{"formula": "TaSiTe", "sg": "P4/nmm, tetragonal", "case": "neutral Si-on-Ta antisite defect (Si_Ta), 24-atom cell, μ_i = μ_i(pure element)", "xc": "rVV10", "ΔE_f [eV]": 2.64}
{"formula": "AgAl4", "sg": "I4/mmm, tetragonal", "case": "Li-on-Ag substitution (Li_Ag), 1 of 5 replaced", "xc": "DFT (PBEsol)", "substitution energy E_sub [eV]": -0.38}
{"formula": "Hf5NbIn2", "sg": "I4/mmm, tetragonal", "xc": "PET-OMAD-S (machine-learned potential)", "formation energy from the elements [eV per atom]": -0.10}
{"formula": "CdSiN2", "sg": "Pna21", "xc": "r2SCAN meta-GGA", "a-axis lattice constant [Å]": 5.379, "cell parameter along the b axis [Å]": 6.715, "lattice constant c [Å]": 5.250}